Computed values

InGaZnO4 in the amorphous phase, O atom (neighbours Ga at 1.82 Å (which has 4 O), Zn at 1.93 Å (4 O), In at 2.11 Å (5 O)), quenched sample no. 4, free of defects, convolved with a 1 eV broadening function, energies calibrated on the observed peak of ZnO by r2SCAN with half a core hole (remark: not checked against measurements; a learned potential made the glass) → O K-edge σ_abs at peak 1 of 3 1.26 Mb, σ_abs at O K-edge peak 2 of 3 0.52 Mb, O K-edge XAS peak height (absolute cross section, 3rd of 3 peaks) 0.51 Mb